Crystal	Symmetry	Case	Functional	Average DOS within approximately ±0.4 eV of the Fermi level [states/eV per atom]
Hf4GaN2	P21/m	-	HSE06	0.280
W6PdIr	Pm-3	-	OFR2	0.959
Zr2PdAl3	R-3m, No. 166	Ti_Zr, 1 in 8	r²SCAN+SOC	0.809
NbMo11Al4	I-42m, No. 121	Nb_Mo[0] (site 1 of 3), 32-atom cell	SOGGA11	0.439